Calculations on NbNi (P4/nmm) with HISS yield a bulk modulus of 223 GPa. Calculations on RbKH$_2$ (R3m) with AFQMC yield a cohesive energy of 1.818 eV/atom.